DFT results

Compound  Symmetry  Theory  Formation energy per atom [eV atom⁻¹]
intermetallic Ni2Cu2In5Bi  P3m1  r²SCAN+rVV10  -0.02